We ran HSE06 on r2SCAN geometries on an O atom (bonded to 1 In and 2 Ga; to 3 Ga without the defect; 2.86 Å from the defect) at an O vacancy (charge +2; the missing O was bonded to 1 In and 2 Ga; nearest metals In at 1.8 Å, Ga at 2.2 Å, Ga at 2.5 Å, In at 3.2 Å and Ga at 3.5 Å) in amorphous In-Ga-Zn oxide (In:Ga:Zn = 1:4:1) (remark: such values missed their lab check; a learned potential made the glass; includes a lasting rearrangement of the glass) and found that its quadrupole coupling C_Q of ¹⁷O is 6.35 MHz.
When an O atom (bonded to 2 In and 1 Ga at 1.81 to 2.14 Å) in In-Ga-Zn oxide (amorphous, 3:2:1 metal atomic ratio) (pristine, quenched model 7) is calculated with HSE06 on r2SCAN geometries (remark: such values missed their lab check; a learned potential made the glass), the quadrupole coupling C_Q of ¹⁷O is 5.47 MHz.
When an O atom (bonded to 2 Ga and 1 Zn; 2.75 Å from the defect) at an O vacancy holding one H (charge -1; as H on metal; the missing O was bonded to 2 Ga and 1 Zn; nearest metals Zn at 1.8 Å, Ga at 1.9 Å, Ga at 2.1 Å, Zn at 2.7 Å and Ga at 3.4 Å) in non-crystalline Ga-Zn oxide of metal composition Ga:Zn = 1:2 is calculated with DFT (r2SCAN) (remark: such values missed their lab check; a learned potential made the glass; metals trap two of the electrons, and in HSE06 such forms are almost never as stable as charge +1), the quadrupole coupling C_Q of ¹⁷O is 4.64 MHz and the field-gradient asymmetry η is 0.84.
When an O atom (bonded to 1 In and 3 Zn; 3.63 Å from the defect) at an O vacancy (charge +2; the missing O was bonded to 2 In and 1 Zn; nearest metals Zn at 1.5 Å, In at 2.1 Å, Zn at 2.7 Å, In at 2.9 Å and Zn at 3.1 Å) in amorphous In-Zn oxide (In:Zn = 2:1) is calculated with HSE06 on r2SCAN geometries (remark: such values missed their lab check; a learned potential made the glass), the quadrupole coupling C_Q of ¹⁷O is -2.31 MHz.
When an O atom (bonded to 3 In and 1 Zn; 3.38 Å from the defect) at an O vacancy holding one H (charge +1; as H on metal; the missing O was bonded to 2 In and 2 Zn; nearest metals Zn at 1.9 Å, Zn at 2.0 Å, In at 2.2 Å, In at 2.4 Å and Ga at 3.3 Å) in amorphous In-Ga-Zn oxide (In:Ga:Zn = 5:1:3) is calculated with HSE06 on r2SCAN geometries (remark: such values missed their lab check; a learned potential made the glass), the quadrupole coupling C_Q of ¹⁷O is 2.51 MHz.
We ran LAK on r2SCAN geometries on an O atom (bonded to 1 In and 3 Zn; 3.12 Å from the defect) at an O vacancy holding one H (charge +1; as H on metal; the missing O was bonded to 2 In and 2 Zn; nearest metals Zn at 2.0 Å, Zn at 2.0 Å, In at 2.2 Å, In at 2.9 Å and Zn at 3.2 Å) in non-crystalline In-Zn oxide of metal composition In:Zn = 1:5 (remark: such values missed their lab check; a learned potential made the glass) and found that its quadrupole coupling C_Q of ¹⁷O is 1.85 MHz.
We ran DFT (r2SCAN) on an O atom (bonded to 2 In and 2 Ga; to 1 In and 2 Ga without the defect; 3.18 Å from the defect) at an O vacancy (charge 0; the missing O was bonded to 3 In and 1 Ga; nearest metals Ga at 1.6 Å, In at 2.1 Å, In at 2.6 Å, In at 2.6 Å and Ga at 3.6 Å) in non-crystalline In-Ga oxide of metal composition In:Ga = 1:1 (remark: such values missed their lab check; a learned potential made the glass) and found that its quadrupole coupling C_Q of ¹⁷O is -4.31 MHz and its field-gradient asymmetry η is 0.67.
When an O atom (bonded to 2 In, 1 Ga and 1 Zn; to 2 In and 1 Ga without the defect; 3.67 Å from the defect) at an O vacancy (charge 0; the missing O was bonded to 1 In, 1 Ga and 2 Zn; nearest metals In at 1.5 Å, Zn at 1.8 Å, Ga at 2.0 Å, Zn at 2.5 Å and Ga at 3.6 Å) in amorphous In-Ga-Zn oxide (In:Ga:Zn = 1:3:2) is calculated with HSE06 on r2SCAN geometries (remark: such values missed their lab check; a learned potential made the glass), the quadrupole coupling C_Q of ¹⁷O is 4.05 MHz.
We ran LAK on r2SCAN geometries on an O atom (bonded to 3 Ga and 1 Zn; to 3 Ga without the defect; 3.78 Å from the defect) at interstitial H (charge -1; as a hydroxyl; nearest metals Ga at 2.4 Å, Ga at 2.6 Å, Ga at 2.7 Å, Zn at 3.0 Å and Ga at 3.2 Å) in non-crystalline Ga-Zn oxide of metal composition Ga:Zn = 5:1 (remark: such values missed their lab check; a learned potential made the glass; metals trap two of the electrons) and found that its quadrupole coupling C_Q of ¹⁷O is 4.44 MHz.
When an O atom (bonded to 2 Ga and 1 Zn; 3.02 Å from the defect) at an O vacancy holding two H (charge 0; as two H on metals; the missing O was bonded to 2 Ga and 1 Zn; nearest metals Ga at 1.7 Å, Ga at 2.0 Å, Zn at 2.4 Å, Zn at 3.0 Å and Zn at 3.3 Å) in amorphous Ga-Zn oxide (Ga:Zn = 1:1) is calculated with DFT (r2SCAN) (remark: such values missed their lab check; a learned potential made the glass; the sign means little, as η is near 1), the quadrupole coupling C_Q of ¹⁷O is -3.25 MHz and the field-gradient asymmetry η is 0.93.
When an O atom (bonded to 3 In; 3.69 Å from the defect) at an O vacancy holding one H (charge -1; as H on metal; the missing O was bonded to 2 In and 2 Zn; nearest metals Zn at 1.7 Å, In at 1.9 Å, Zn at 2.2 Å, In at 2.4 Å and Zn at 3.3 Å) in In-Ga-Zn oxide (amorphous, 3:1:1 metal atomic ratio) is calculated with HSE06 on r2SCAN geometries (remark: such values missed their lab check; a learned potential made the glass; it may ionize in a larger cell; metals trap two of the electrons, and in HSE06 such forms are almost never as stable as charge +1), the quadrupole coupling C_Q of ¹⁷O is 5.35 MHz.
We ran HSE06 on r2SCAN geometries on an O atom (bonded to 3 Ga; 3.17 Å from the defect) at an O vacancy with one H 2.3 Å away (charge -1; as H on metal; the missing O was bonded to 2 Ga and 1 Zn; the metals nearest to the vacant site are Zn at 1.2 Å, Ga at 1.7 Å, Ga at 2.5 Å, Ga at 3.0 Å and Ga at 3.1 Å) in non-crystalline Ga-Zn oxide of metal composition Ga:Zn = 2:1 (remark: such values missed their lab check; a learned potential made the glass; metals trap two of the electrons) and found that its quadrupole coupling C_Q of ¹⁷O is 5.45 MHz.
When an O atom (bonded to 3 In and 1 Ga; 3.65 Å from the defect) at interstitial H (charge -1; as a hydroxyl; nearest metals In at 2.7 Å, In at 2.9 Å, Ga at 3.1 Å, Ga at 3.2 Å and In at 3.2 Å) in amorphous In-Ga-Zn oxide (In:Ga:Zn = 1:2:1) is calculated with DFT (r2SCAN) (remark: such values missed their lab check; a learned potential made the glass; metals trap two of the electrons, and in HSE06 such forms are almost never as stable as charge +1; includes a lasting rearrangement of the glass), the quadrupole coupling C_Q of ¹⁷O is -4.27 MHz and the field-gradient asymmetry η is 0.78.
When an O atom (bonded to 2 In, 1 Ga and 1 Zn; 3.57 Å from the defect) at interstitial H (charge -1; as H on metal; nearest metals Ga at 1.7 Å, Zn at 2.2 Å, In at 2.2 Å, Zn at 2.8 Å and In at 3.1 Å) in In-Ga-Zn oxide (amorphous, 1:1:2 metal atomic ratio) is calculated with LAK on r2SCAN geometries (remark: such values missed their lab check; a learned potential made the glass; usually not the lowest form at this charge), the quadrupole coupling C_Q of ¹⁷O is 3.32 MHz.
When an O atom (bonded to 1 In and 2 Ga; 2.77 Å from the defect) at an O vacancy holding one H (charge +1; as H on metal; the missing O was bonded to 1 In and 2 Ga; nearest metals Ga at 1.7 Å, In at 2.2 Å, Ga at 2.4 Å, In at 3.2 Å and Ga at 3.6 Å) in non-crystalline In-Ga oxide of metal composition In:Ga = 1:2 is calculated with LAK on r2SCAN geometries (remark: such values missed their lab check; a learned potential made the glass), the quadrupole coupling C_Q of ¹⁷O is 5.06 MHz.
We ran LAK on r2SCAN geometries on an O atom (bonded to 1 In and 2 Zn; 3.49 Å from the defect) at an O vacancy (charge +2; the missing O was bonded to 2 In and 2 Zn; nearest metals Zn at 2.2 Å, Zn at 2.7 Å, In at 2.8 Å, In at 3.0 Å and Zn at 3.1 Å) in amorphous In-Zn oxide (In:Zn = 1:2) (remark: such values missed their lab check; a learned potential made the glass) and found that its quadrupole coupling C_Q of ¹⁷O is 2.60 MHz.
We ran LAK on r2SCAN geometries on an O atom (bonded to 2 In and 1 Ga; 3.17 Å from the defect) at interstitial H (charge +1; as a hydroxyl; nearest metals In at 2.6 Å, In at 2.6 Å, In at 2.8 Å, Ga at 2.8 Å and Ga at 3.0 Å) in amorphous In-Ga oxide (In:Ga = 2:1) (remark: such values missed their lab check; a learned potential made the glass) and found that its quadrupole coupling C_Q of ¹⁷O is 4.97 MHz.
We ran DFT (r2SCAN) on an O atom (bonded to 2 In and 2 Zn at 2.01 to 2.20 Å) in In-Ga-Zn oxide (amorphous, 10:1:1 metal atomic ratio) (pristine, quenched model 6) (remark: such values missed their lab check; a learned potential made the glass; the sign means little, as η is near 1) and found that its quadrupole coupling C_Q of ¹⁷O is -2.53 MHz and its field-gradient asymmetry η is 1.
We ran DFT (r2SCAN) on an O atom (bonded to 2 In and 2 Zn; 3.42 Å from the defect) at an O vacancy (charge +2; the missing O was bonded to 1 In and 3 Zn; nearest metals Zn at 2.1 Å, Zn at 2.1 Å, In at 2.5 Å, Zn at 2.8 Å and In at 3.3 Å) in non-crystalline In-Zn oxide of metal composition In:Zn = 1:3 (remark: such values missed their lab check; a learned potential made the glass) and found that its quadrupole coupling C_Q of ¹⁷O is 2.74 MHz and its field-gradient asymmetry η is 0.73.
We ran HSE06 on r2SCAN geometries on an O atom (bonded to 2 In and 2 Zn at 2.01 to 2.36 Å) in amorphous In-Zn oxide (In:Zn = 1:1) (defect-free, quenched sample 5) (remark: such values missed their lab check; a learned potential made the glass) and found that its quadrupole coupling C_Q of ¹⁷O is 2.15 MHz.
We ran HSE06 on r2SCAN geometries on an O atom (bonded to 3 Ga; 3.61 Å from the defect) at interstitial H (charge -1; as a hydroxyl; nearest metals Ga at 2.4 Å, Ga at 2.5 Å, Ga at 2.7 Å, Ga at 3.3 Å and Ga at 3.3 Å) in amorphous Ga$_2$O$_3$ (a-Ga$_2$O$_3$) (remark: such values missed their lab check; a learned potential made the glass; metals trap two of the electrons; includes a lasting rearrangement of the glass) and found that its quadrupole coupling C_Q of ¹⁷O is 5.57 MHz.
When an O atom (bonded to 3 Ga at 1.85 to 1.88 Å) in In-Ga-Zn oxide (amorphous, 1:3:6 metal atomic ratio) (pristine, quenched model 8) is calculated with HSE06 on r2SCAN geometries (remark: such values missed their lab check; a learned potential made the glass), the quadrupole coupling C_Q of ¹⁷O is 6.03 MHz.
When an O atom (bonded to 3 In; 3.22 Å from the defect) at interstitial H (charge -1; as a hydroxyl; nearest metals In at 2.6 Å, In at 2.7 Å, In at 2.7 Å, In at 2.8 Å and In at 2.9 Å) in amorphous In$_2$O$_3$ (a-In$_2$O$_3$) is calculated with DFT (r2SCAN) (remark: such values missed their lab check; a learned potential made the glass; it may ionize in a larger cell; metals trap two of the electrons, and in HSE06 such forms are almost never as stable as charge +1; includes a lasting rearrangement of the glass), the quadrupole coupling C_Q of ¹⁷O is 3.46 MHz and the field-gradient asymmetry η is 0.45.
When an O atom (bonded to 3 In and 1 Zn; 3.54 Å from the defect) at interstitial H (charge -1; as H on metal; nearest metals In at 1.8 Å, In at 2.1 Å, Zn at 3.0 Å, In at 3.1 Å and In at 3.4 Å) in In-Ga-Zn oxide (amorphous, 4:1:1 metal atomic ratio) is calculated with LAK on r2SCAN geometries (remark: such values missed their lab check; a learned potential made the glass; usually not the lowest form at this charge), the quadrupole coupling C_Q of ¹⁷O is -1.23 MHz.
We ran HSE06 on r2SCAN geometries on an O atom (bonded to 1 In and 2 Ga; 2.45 Å from the defect) at an O vacancy with one H 3.9 Å away (charge -1; as H on metal; the missing O was bonded to 1 In, 2 Ga and 1 Zn; the metals nearest to the vacant site are Zn at 1.5 Å, Ga at 1.8 Å, Ga at 2.1 Å, Zn at 2.6 Å and In at 3.6 Å) in In-Ga-Zn oxide (amorphous, 2:3:1 metal atomic ratio) (remark: such values missed their lab check; a learned potential made the glass; metals trap two of the electrons, and in HSE06 such forms are almost never as stable as charge +1) and found that its quadrupole coupling C_Q of ¹⁷O is 6.60 MHz.
When an O atom (bonded to 3 Ga at 1.87 to 1.89 Å) in non-crystalline In-Ga oxide of metal composition In:Ga = 1:5 (pristine, quenched model 3) is calculated with HSE06 on r2SCAN geometries (remark: such values missed their lab check; a learned potential made the glass), the quadrupole coupling C_Q of ¹⁷O is 6.30 MHz.
When an O atom (bonded to 2 Ga and 1 Zn at 1.82 to 2.09 Å) in amorphous In-Ga-Zn oxide (In:Ga:Zn = 2:1:3) (defect-free, quenched sample 7) is calculated with HSE06 on r2SCAN geometries (remark: such values missed their lab check; a learned potential made the glass), the quadrupole coupling C_Q of ¹⁷O is 5.69 MHz.
We ran HSE06 on r2SCAN geometries on an O atom (bonded to 4 In; 3.57 Å from the defect) at interstitial H (charge -1; as a hydroxyl; nearest metals In at 2.4 Å, In at 2.6 Å, In at 2.8 Å, In at 2.8 Å and In at 3.5 Å) in amorphous In-Ga oxide (In:Ga = 3:1) (remark: such values missed their lab check; a learned potential made the glass; it may ionize in a larger cell; metals trap two of the electrons, and in HSE06 such forms are almost never as stable as charge +1; includes a lasting rearrangement of the glass) and found that its quadrupole coupling C_Q of ¹⁷O is -2.14 MHz.
When an O atom (bonded to 3 In; to 4 In without the defect; 2.52 Å from the defect) at an O vacancy holding two H (charge 0; as two H on metals; the missing O was bonded to 3 In and 1 Ga; nearest metals Ga at 1.9 Å, In at 2.3 Å, In at 2.4 Å, In at 2.8 Å and Zn at 3.3 Å) in low-density amorphous structure of InGaZnO$_4$ at 5.53 grams per cubic centimetre is calculated with DFT (r2SCAN) (remark: such values missed their lab check; a learned potential made the glass; includes a lasting rearrangement of the glass), the quadrupole coupling C_Q of ¹⁷O is -4.15 MHz and the field-gradient asymmetry η is 0.85.
When an O atom (bonded to 1 In and 3 Zn; to 1 In and 4 Zn without the defect; 3.17 Å from the defect) at an O vacancy holding one H (charge -1; as H on metal; the missing O was bonded to 2 In and 1 Ga; nearest metals In at 2.0 Å, In at 2.1 Å, Ga at 2.1 Å, Zn at 2.7 Å and Zn at 3.2 Å) in In-Ga-Zn oxide (amorphous, 2:1:1 metal atomic ratio) is calculated with LAK on r2SCAN geometries (remark: such values missed their lab check; a learned potential made the glass; it may ionize in a larger cell; metals trap two of the electrons, and in HSE06 such forms are almost never as stable as charge +1), the quadrupole coupling C_Q of ¹⁷O is 1.48 MHz.